{"formula": "wurtz-stannite CZSiS", "case": "C substitutional on Si (C_Si), 1 in 4", "xc": "DFT (PBEsol)", "substitutional energy [eV]": 3.9}